DFT results

Formula & Space group & Case & Method & Remark & WF [eV] \\
\hline
MoZr$_{2}$Ge$_{2}$ & P4/mbm & (100) face, 13.6 Å thick film & r2SCAN+SOC & - & 3.9 \\
Al$_{6}$CuAgNi$_{2}$ & P3m1 & (11$\bar{2}$0) face, 6.2 Å thick film & DFT-PBEsol & - & 4.6 \\
Ni$_{4}$Co & I4/m & (100) face, 8.2 Å thick film & HISS & doubtful: the cells may be in different spin or electronic states, so their differences needn't come from the stated change & 4.0 \\
W$_{6}$V$_{5}$Ta & Immm & (001) face, 19.6 Å thick film & r2SCAN+SOC & - & 4.9 \\